1. α-quartz silica, sodium in an interstitial position (Na(i)), M_tot = 1 μ_B at q = 0, M_tot = 0 μ_B at q = -1, metastable state at q = -1: r²SCAN (remark: one charge is never the lowest (negative U); such energies were too low in their lab check) vertical defect-to-conduction-band transition energy, initial charge -1 4.31 eV, E_em^vert (h⁺ capture, initial q = -1) 2.30 eV